r2SCAN+rVV10 predicts that the reaction Ru(EtCp)(NC4H4) → C11H12NRu* + H* (by C-H scission, on the surface's metal atoms; Ru(EtCp)(NC4H4) = (ethylcyclopentadienyl)(pyrrolyl)ruthenium) on pristine (100) surface of TiN (1.16 nm² cell) (remark: this method missed its lab check on barriers; a structure isn't fully relaxed) has an apparent activation energy relative to the separated reactants of -0.53 eV and a highest barrier measured from an on-path minimum of 2.11 eV.
r2SCAN+rVV10 gives the reaction O-H* + MoF6 → O-MoF5* + HF on aminated (001) surface of monoclinic HfO2 with bridging NH2 and OH densities of 3.8 and 3.8 nm⁻², respectively (1.06 nm² cell) (remark: this method missed its lab check on barriers; a lower path may exist; the slab has a lower form) an apparent activation energy relative to the separated reactants of -0.65 eV and a highest barrier measured from an on-path minimum of 0.96 eV.